Computed values

## Tl3AsSeS2 (Cm)
GGA-PBEsol results
remark: doubtful: the cell and its end members may not have kept one structure
excess enthalpy over a mechanical mixture of R3m Tl<sub>3</sub>AsSe<sub>3</sub> and R3m Tl<sub>3</sub>AsS<sub>3</sub>: 0.033 meV atom⁻¹